First-principles data

formula & space group & method & distance to the next valence band of its spin [eV] \\
\hline
PbCrTeO6 & C2 & r2SCAN & 0.26 \\